First-principles data

gas-phase EI fragmentation SnCl2I + e⁻ → [SnCl2]⁺ + I + 2e⁻; CCSD(T)//ωB97X-D3(BJ) (remark: not checked against measurements); thermochemical onset at 0 K: 10.69 eV
the gas-phase dissociative ionization e⁻ + GeHF → GeF + H⁺ + 2 e⁻; ωB97M-V//ωB97X-D3(BJ) (remark: not checked against measurements); thermochemical onset at 0 K: 16.26 eV
the gas-phase dissociative electron attachment e⁻ + SO2I2 → SOI2 + O⁻; B2GP-PLYP-D3(BJ)//ωB97X-D3(BJ) (remark: not checked against measurements); thermochemical onset at 0 K: 2.53 eV
gas-phase dissociative ionization e⁻ + AlMe3(AsH3) → AlMe2(AsH3) + CH3⁺ + 2 e⁻; B2GP-PLYP-D3(BJ)//ωB97X-D3(BJ) (remark: not checked against measurements); thermochemical onset at 0 K: 13.28 eV
gas-phase dissociative electron attachment e⁻ + ZnCl2(NMe3) → ZnCl(NMe3) + Cl⁻; B2GP-PLYP-D3(BJ)//ωB97X-D3(BJ) (remark: not checked against measurements); thermochemical onset at 0 K: 1.13 eV
gas-phase EI fragmentation RuF3(NH2) + e⁻ → [RuF2(NH2)]⁺ + F + 2e⁻; B2GP-PLYP-D3(BJ)//ωB97X-D3(BJ) (remark: not checked against measurements; a ground state's spin is unsure; spin-contaminated); thermochemical onset at 0 K: 12.50 eV
gas-phase ion-pair formation e⁻ + GaCl(OEt) → GaCl⁻ + OEt⁺ (rearranged) + e⁻; CCSD(T)//ωB97X-D3(BJ) (remark: not checked against measurements); thermochemical onset at 0 K: 7.64 eV
gas-phase dissociative ionization e⁻ + SiEtF3 → SiF3 + C2H5⁺ + 2 e⁻; CCSD(T)//ωB97X-D3(BJ) (remark: not checked against measurements); thermochemical onset at 0 K: 12.28 eV